DFT results

1. anatase TiO2 (I41/amd), Co on Ti's site, charge -1, spin 2, about Cs symmetry: HSE06 net spin magnetization summed over all Co sites 3.21 electrons, net spin magnetization summed over all O sites 0.71 electrons, net spin magnetization summed over all Ti sites 0.07 electrons